DFT results

Calculations on hexagonal iron germanide (uniaxial [1-100] strain of -2.4%) with r2SCAN meta-GGA yield an average transverse strain of 0.568 %.
With r2SCAN meta-GGA, we obtain for Pb5S3Se2 (R-3m, no. 166) (uniaxial [0001] strain of -3%) an average transverse strain of 1.046 %.
Calculations on NaLiBe2Sb2 (P-3m1, no. 164) (uniaxial [11-20] strain of +2.4%) with GGA-PBEsol yield an average transverse strain of -0.565 %.
Calculations on Co2PtPdSi2 (P4mm, no. 99) (uniaxial [110] strain of +2.25%) with r2SCAN meta-GGA yield an average transverse strain of -0.604 %.
With HSE06 hybrid DFT, we obtain for Pt2SSe (P-4m2, no. 115) (uniaxial [110] strain of -3%) an average transverse strain of 1.249 %.
With r2SCAN meta-GGA, we obtain for delafossite copper aluminum oxide (R-3m, no. 166) (uniaxial [11-20] strain of -0.8%) an average transverse strain of 0.136 %.
With r2SCAN meta-GGA, we obtain for TiS (P63/mmc) (-3.6% uniaxial strain along [1-100]) an average transverse strain of 1.010 %.
Calculations on Al2AsSb (P-4m2) (-1.5% uniaxial strain along [110]) with r2SCAN meta-GGA yield an average transverse strain of 0.491 %.
With r2SCAN meta-GGA, we obtain for SrMgAgSn2 (I-4m2, no. 119) (uniaxial [001] strain of -1.5%) an average transverse strain of 0.441 %.
Calculations on Pb4CdSTe4 (R-3m, no. 166) (uniaxial [1-100] strain of +2%) with HSE06 hybrid DFT yield an average transverse strain of -0.647 %.
Calculations on NiCu3Ag2 (P-3m1, no. 164) (uniaxial [0001] strain of +2%) with r2SCAN meta-GGA yield an average transverse strain of -0.556 %.
With r2SCAN meta-GGA, we obtain for SrCO3 (strontium carbonate) (R3m, no. 160) (uniaxial [1-100] strain of +1%) an average transverse strain of -0.347 %.
With r2SCAN meta-GGA, we obtain for B2PAs (I-42d) (-1.5% uniaxial strain along [110]) an average transverse strain of 0.173 %.
Calculations on Nb2MoZn (P4/mmm, no. 123) (uniaxial [110] strain of -1.5%) with r2SCAN meta-GGA yield an average transverse strain of 0.530 %.
With r2SCAN meta-GGA, we obtain for W8Hg (I4/mmm, no. 139) (uniaxial [001] strain of +2.4%) an average transverse strain of -0.786 %.
With r²SCAN+D3(BJ), we obtain for 3R-molybdenum disulfide (uniaxial [0001] strain of +3%) an average transverse strain of -0.108 %.
With r2SCAN meta-GGA, we obtain for ZrAgAl (P-6m2, no. 187) (uniaxial [0001] strain of +0.75%) an average transverse strain of -0.218 %.
Calculations on MgHg2Zn3Te6 (P3m1, no. 156) (uniaxial [0001] strain of -3.6%) with HSE06 hybrid DFT yield an average transverse strain of 0.981 %.
With r2SCAN meta-GGA, we obtain for Ti2NbSi2 (P4/mbm) (+3% uniaxial strain along [110]) an average transverse strain of -0.814 %.
Calculations on AlB2-type manganese diboride (P6/mmm, no. 191) (uniaxial [1-100] strain of +1.5%) with r2SCAN meta-GGA yield an average transverse strain of -0.246 %.
Calculations on Sc2HfIr2 (P-3m1, no. 164) (uniaxial [11-20] strain of +2.25%) with r2SCAN meta-GGA yield an average transverse strain of -0.788 %.
With HSE06 hybrid DFT, we obtain for InGa5As6 (P31m) (-1.5% uniaxial strain along [11-20]) an average transverse strain of 0.339 %.
Calculations on LaAg2Al2 (I4/mmm, no. 139) (uniaxial [110] strain of +2%) with r2SCAN meta-GGA yield an average transverse strain of -0.670 %.
Calculations on cadmium germanium phosphide chalcopyrite (uniaxial [001] strain of -1.5%) with HSE06 hybrid DFT yield an average transverse strain of 0.527 %.